DFT results

| crystal | space group | theory | net spin moment [μ_B/atom] |
|---|---|---|---|
| rhombohedral Sb2Sn4Te | R-3m | DFT (r2SCAN) | 0.00 |
| rhombohedral CsO3Ta | R-3 | hybrid DFT (HSE06) | 0.00 |